Calculated properties

Crystal; Symmetry; System; Functional; Remark; Result
O2* → 2 O* on C2H5-precovered Ru(0001) (5.9 C2H5/nm²); -; 1.02 nm² cell; rev-vdW-DF2; "this method missed its lab check on clean surfaces' barriers; any barrier to entering the layer is left out; no saddle was found on the path"; E_max(proposed path) − E(gas-phase reactant) -1.89 eV
supported cluster of 3 iridium atoms on bare β-Si3N4(0001); -; unreacted with the surface; rev-vdW-DF2; "the same calculation in r2SCAN+rVV10 missed its lab check; the surface is metastable, as it has a lower form"; energy of the heaped or upright form less the flat-lying form 2.02 eV
amorphous SiO2 with 4.1 F per nm²; -; reaction Si* + F* + H(Me2amd)(g) → Si(Me2amd)* + HF(g) (Me2amd = N,N'-dimethylacetamidinate) at a top Si atom (originally bonded to 3 O and 1 F), 1.45 nm² cell; RPBE//r²SCAN+rVV10; "not checked against measurements; a state may be metastable; one patch of a glass that a learned potential made"; reaction energy of the ligand's uptake 1.07 eV
the gas-phase dissociation AlMe(Me-amd) → AlMe + Me-amd; -; Me-amd: N,N'-dimethylacetamidinato; CCSD(T)//ωB97X-D3(BJ); not checked against measurements; D_0 3.38 eV
CaSi; Cmcm, orthorhombic; C(Si); r²SCAN; -; "Ω_rel (supercell size: 192 sites) -18.7 Å3; d_min(defect–Si) 1.99 Å; off-center displacement of the C defect atom 0.33 Å; Bader charge of the C defect atom -2.38 e"
gas-phase dissociation tBuNHNH2 → (CH3)3CNNH2 + H; -; parent molecule: tert-butylhydrazine; r²SCAN-D4//ωB97X-D3(BJ); not checked against measurements; D_0 3.13 eV
C; Fd-3m, cubic; Al_C at the (111) CTB, charge -1; r²SCAN; -; "Q_Bader(Al), site nearest the fault plane 2.42 e; dNN(Al), site closest to fault plane 1.772 Å; aluminum Bader net charge away from the fault (bulk-like site) 2.42 e; Al nearest-neighbour distance far from the fault plane 1.77 Å"
tetragonal P42/nmc ZrO2 co-doped with Gd on 6.25% of cation sites and F on 3.12% of anion sites; -; stress-free, one quasi-random Zr30Gd2O62F2 cell; r²SCAN; not checked against measurements; "shortest lattice parameter of the pseudocubic cell 5.119 Å; intermediate-length cell edge in the pseudocubic setting 5.126 Å; longest pseudocubic lattice parameter 5.243 Å"
zinc–gold neutral-atom pair in isolation; -; lowest electronic state found, head-on collision, by centre-of-mass energy; scalar-relativistic r²SCAN; not checked against measurements; "classical turning point at 1000 eV 0.667 Å; classical turning point at 3000 eV 0.4925 Å"
tin–tantalum neutral-atom pair in isolation; -; lowest electronic state found, relative to the separate atoms; scalar-relativistic CCSD(T); "not checked against measurements; lacks spin-orbit coupling, which matters here; less sure, as one determinant describes the pair poorly"; V(r = 1.6 Å) 22.24 eV
a 2-atom Ni cluster on bare TiN(111), ending in Ti; -; lowest form found, unreacted with the surface; r²SCAN+rVV10; "this method missed its lab check; the program warned about an electronic state; the slab's magnetism may be an artefact"; "Eb/n relative to isolated adatoms (positive = attractive) 0.11 eV; single-atom removal energy, referenced to an isolated adatom on the surface 0.22 eV; excess energy per atom relative to the bulk metal 0.24 eV; average binding energy per atom of the supported cluster, free-atom reference (positive = bound) 4.61 eV"
H⁺ dissociation from aqueous [WF6(OH)]⁻ to form [WOF6]²⁻; -; -; DLPNO-CCSD(T)/CBS//B3LYP-D4 plus ωB97M-V/SMD solvation with no outer waters and a literature proton hydration energy; "the same calculation in ωB97M-V/SMD missed its lab check; the method's mean absolute error on like measurements is 4.4 log units"; acid ionization constant (pK_a) at 25 °C -10.3
W; Im-3m, cubic; randomly located hydrogen interstitial defects (H_i), 12.0 per 100 lattice sites; r²SCAN on PBEsol geometries; -; N(EF) 0.48 states/(eV atom)
C substituting for Si at the Σ9 (221)[1-10] symmetric tilt grain boundary in fluorite CoSi2; -; substituting for Si 1.9 Å from the boundary plane, one solute atom per 1.27 nm²; r²SCAN; not checked against measurements; segregation energy relative to a substitutional site in bulk CoSi2 (negative = favorable segregation) -0.39 eV
Σ29 (730)[001] symmetric tilt grain boundary in fcc Cu; -; -; PBEsol + Landauer transport; the same calculation in r2SCAN missed its lab check; "RA product 0.148 fΩ m²; mean electron reflection probability 14.6 %; Landauer conductance per unit area 0.9867 ×10¹⁵ S/m²"
(01-12) InF3; -; "ligand transfer F* + BCl3 → Cl* + BFCl2, which hands Cl to a top In atom (originally bonded to 6 F; already with 1 Cl in place of as many F), 1.17 nm² cell"; HSE06-D3(BJ)//r²SCAN+rVV10; r2SCAN+rVV10 missed its lab check on barriers; "activation barrier relative to the adsorbed state 1.11 eV; apparent activation barrier relative to the separated reactants -0.03 eV; reverse barrier from the adsorbed products 2.05 eV; overall barrier including desorption (largest rise from any state to a later one) 1.46 eV"
PF2O adsorbed on Mo(110); -; -; rev-vdW-DF2; this method missed its lab check; reaction energy of formation from gaseous H2O, PH3, HF and H2 -3.68 eV
the gas-phase reaction MoO2Cl2(OMe2) → MoO2Cl2 + Me2O; -; -; PBE0-D3(BJ); this method missed its lab check; "bond dissociation enthalpy at 298 K 38.8 kJ mol⁻¹; entropy of reaction at 298 K and 1 bar 152 J/(mol K)"
Al on Sn's site in free-standing monolayer 1T-SnS2; -; -; dielectric-dependent range-separated hybrid r²SCAN; -; "equilibrium charge state at midgap -1 e; maximum stable charge state 1 e; lowest accessible stable charge state q -1 e"
(100)-(2×1) Si0.5Ge0.5 with a single H on each dimer atom, after trading 0.8 H per nm² for Br; -; removal of one surface atom as SiBr(g), 1.23 nm² cell; RPBE//r²SCAN+rVV10; "not checked against measurements; an upper bound; one random arrangement of the alloy"; energy required for removal at the least strongly held site found, any ligands being taken from the surface 5.04 eV
cyclo[CH(SiI2)CHCHCHCH]_ads → cyclo[CH(SiI)CHCHCHCH]_ads + I_ads at the Co/Si-terminated CoSi(100) surface; -; -; harmonic transition-state theory on r²SCAN+rVV10//rev-vdW-DF2; "the same calculation in rev-vdW-DF2 missed its lab check on barriers; the slab's lower magnetic state isn't used"; lg(k_rev/s⁻¹) at 300 °C, site-normalised, unit coverages 7.7
the gas-phase reaction Mo(cyclo[CH2CHCHCHCHCHCH])(CO)2 + HOSiH2OSiH2OH → MoH(cyclo[CH2CHCHCHCHCHCH])(OSiH2OSiH2OH)(CO)2; -; "second reactant: a molecular model of a pair of neighbouring silanols; surface modeled: silica"; ωB97X-D3(BJ); a species has a lower, rearranged form; "ΔS_rxn at 298 K and 1 bar -201.0 J/(mol K); zero-point vibrational energy contribution to the heat of reaction -0.1 kJ mol⁻¹"
gas-phase fragmentation of the Co(SiCl3)⁻ anion to Co⁻ + SiCl3; -; -; ωB97M-V//ωB97X-D3(BJ); "not checked against measurements; a ground state's spin is unsure"; 0 K dissociation energy 3.36 eV
monoclinic HfO2; -; Al(Hf)-Va(O) pair, charge +2, spin 1/2, on the O site with 3 Hf at a mean 2.08 Å, about C1 symmetry, nucleus: Al with 5 O at 1.85 to 1.91 Å, part of the defect, 1.86 Å from the atom with the most spin; HSE; the isotropic part lacks core polarization; "a_iso(²⁷Al) -28.7 MHz; b(²⁷Al) = (A∥ − A_iso)/2 1.24 MHz"
reaction iPr-dad* → 2 CH3CH(CH3)NCH* on Al/Co-terminated CoAl(110); -; iPr-dad: 1,4-diisopropyl-1,4-diazabutadiene; optB88-vdW//rev-vdW-DF2; the same calculation in rev-vdW-DF2 missed its lab check; "forward activation barrier from the adsorbed reactant 0.36 eV; apparent activation energy relative to the gas-phase reactant -2.83 eV"
substitutional In on the Sn site in freestanding 1T-SnSe2 monolayer; -; -; r²SCAN+rVV10; not checked against measurements; E_f^0 referenced to solid indium and α-tin 0.44 eV
pristine p(2×2)-reconstructed Si(100) with buckled dimers; -; "N atom (bonded to 2 C and Zr; one of 2 alike) of intact adsorbed Zr(NMe2)4, coverage 0.85 per nm²"; r²SCAN on r²SCAN+rVV10 geometries; -; "Bader effective charge of nitrogen in the ground state -1.26 e; N Bader charge (core-hole state, incl. hole charge) -1.20 e; number of electrons gained by the adsorbate on core-hole formation from Bader analysis, which overestimates the charge transfer 0.34"
InGaZnO4; P2/m; Li on Zn's site next to Sn on In's site, Ga and Zn ordered in rows, charge 0, on the In site with 6 O at 2.17 to 2.23 Å, atom: Sn with 6 O at 2.05 to 2.14 Å, part of the defect; r²SCAN; -; ground-state partial charge on tin from Bader analysis 2.48 e
the gas-phase dissociative ionization e⁻ + ZrCl2(OMe)2 → ZrCl2(OMe)⁺ + OCH3 + 2 e⁻; -; -; B2GP-PLYP-D3(BJ)//ωB97X-D3(BJ); not checked against measurements; Eth (thermochemical, 0 K) 12.13 eV
2H-AlN; -; Mg(Al), charge 0, spin 1/2, about C3v symmetry, nucleus: Al with 4 N at 1.84 to 1.91 Å, 3.78 Å from the atom with the most spin, mean of 6 alike; DD-PBE0 on HSE06 geometries; the isotropic part lacks core polarization; "a_iso(²⁷Al) -1.59 MHz; b(²⁷Al) = (A∥ − A_iso)/2 0.28 MHz"
N vacancy in a stack of monoclinic HfO2(010) between TiN(001) electrodes with 7.5 more O per nm²; -; 4.4 Å inside the electrode from interface 1, at a site bonded to 6 Ti, 9.4×10¹³ per cm²; r²SCAN; one site in one model; shortest distance across the vacancy, Ti-Ti 3.01 Å
a shorted capacitor of wurtzite Al0.67Sc0.33N (0001) between Zr-ended ZrN(111) electrodes; -; 8 cation planes thick, ordered alloy with zigzag chains of the rarer cation, rock-salt ZrN strained to fit the film, abrupt single-domain model, at the interface that the polarization points away from; r²SCAN+rVV10; not checked against measurements; "areal density of Al(film)–Zr(electrode) contacts 21.7 per nm²; shortest distance from a film aluminum atom to an electrode zirconium atom 3.26 Å; mean contact distance between the film's aluminum and the electrode's zirconium atoms 3.28 Å"